First-principles data

AuNiPd₂ (space group P4/mmm), (110) facet, 3.9 Å film
functional: r2SCAN+rVV10
remark: doubtful: the run may have ended in a false, metastable or unconverged electronic or spin state
E_vac − EF: 5.21 eV

HfInIr (space group P6̄2m), (101̄0) facet, 22.1 Å film
functional: PBEsol
E_vac − EF: 4.33 eV

Mo₃Ta₃W₂ (space group Immm), (010) facet, 11.2 Å film
functional: LDA
E_vac − EF: 4.59 eV

NaO₂S (space group P2/c), (001) facet, 11.5 Å film
functional: PBEsol
E_vac − EF: 3.90 eV

Cu₂InSi (space group P2₁/m), (100) facet, 7.9 Å film
functional: PBEsol
E_vac − EF: 4.64 eV

AgNi₂Zr₂ (space group P4/mbm), (100) facet, 10.5 Å film
functional: HSE06
E_vac − EF: 3.54 eV

Ba₃Cu₂O₅, (010)-oriented slab, about 8 Å thick (on the ordered crystal's own axes), with Sr for the outermost Ba
functional: PBEsol
remark: doubtful
E_vac − EF: 3.24 eV

GeNi (space group P6/mmm), (101̄0) facet, 10.0 Å film
functional: WC
E_vac − EF: 4.46 eV

LaYPt2 (space group Amm2), (010) surface, 11.5 Å film
functional: PBEsol
E_vac − EF: 3.23 eV

AgAsS (space group Pnma), (001) facet, 14.8 Å film
functional: PBEsol
E_vac − EF: 4.71 eV

Zr2AuC (space group Cmcm), (100) surface, 8.1 Å film
functional: HISS
E_vac − EF: 3.45 eV

AlTi₃ (space group P6₃/mmc), (101̄1) facet, 6.7 Å film
functional: r2SCAN+D3(BJ)-ATM
E_vac − EF: 3.98 eV